First-principles data

| Crystal | System | Method | Remark | Result |
|---|---|---|---|---|
| clean MgO(100) | Cl atom (bonded to Ta) of intact adsorbed TaCl5, coverage 0.71 per nm² | r2SCAN on r2SCAN+rVV10 geometries | a bond of the surface opens | net Bader charge of the chlorine atom in the ground state -0.56 e; Bader charge on Cl in the core-hole state, including the charge of the hole 0.09 e; increase in the adsorbate's Bader electron population with the core hole (an overestimate of the charge transfer) 0.26 |
| bare bixbyite In2O3(111) | Cl atom (bonded to 2 In of the surface) of reacted HfCl4 (split into Cl3Hf (on In and O) and Cl (on In)), coverage 0.56 per nm² | r2SCAN on r2SCAN+rVV10 geometries | other products may be lower | net Bader charge of the chlorine atom in the ground state -0.65 e; Bader charge on Cl in the core-hole state, including the charge of the hole 0.03 e; increase in the adsorbate's Bader electron population with the core hole (an overestimate of the charge transfer) 0.27 |
| clean (0001) face of Al2O3 in the alpha phase | Cl atom (bonded to Sn; one of 2 alike) of intact adsorbed SnCl4, coverage 0.73 per nm² | r2SCAN on r2SCAN+rVV10 geometries | partly dissociated, with a bond stretched by over 18%; at best metastable, as a reacted form is lower | net Bader charge of the chlorine atom in the ground state -0.56 e; Bader charge on Cl in the core-hole state, including the charge of the hole 0.09 e; increase in the adsorbate's Bader electron population with the core hole (an overestimate of the charge transfer) 0.19; full span of initial-state Cl 2p3/2 XPS shifts within the set of like atoms (highest − lowest) 0.16 eV |
| a-HfO2 (6.7 F/nm²) | Cl atom (bonded to Ti; Cl-Ti 2.20 Å) of intact adsorbed TiCl4, coverage 0.84 per nm² | r2SCAN on r2SCAN+rVV10 geometries | one small patch, and a learned potential made the glass; the surface is metastable, as it has a lower form; a bond of the surface opens | net Bader charge of the chlorine atom in the ground state -0.44 e; Bader charge on Cl in the core-hole state, including the charge of the hole 0.13 e; increase in the adsorbate's Bader electron population with the core hole (an overestimate of the charge transfer) 0.24 |